Simulation summary

formula	space group	method	density of states within about 0.4 eV of the Fermi energy [states/eV per atom]
intermetallic Pd₆AgBi	P4/mmm	rev-vdW-DF2	0.791